Simulation summary

The etch step (*O)2SiCl2 + HCl(g) + H2O(g) → (*O)SiCl3 + *OH + H2O(g) (HCl breaking the Si-O back bond, with H2O as the proton's relay) on α-quartz SiO2(0001) with 9.7 geminal silanols per nm² (1.44 nm² cell) was studied in transition-state theory on RPBE//r2SCAN+rVV10 (remark: r2SCAN+rVV10 missed its lab check on barriers; a lower path may exist; a proton is already shared or passed in the adsorbed state), where its log10 of the elementary-step rate constant in s⁻¹ from the adsorbed state at T = 25 °C equals -35.9 and its log10 of the elementary-step rate constant in s⁻¹ from the adsorbed state at T = 250 °C equals -15.7.